Computed values

Mg2ZrN2 [No. 164] | MN15-L | computed bandgap energy 0.00 eV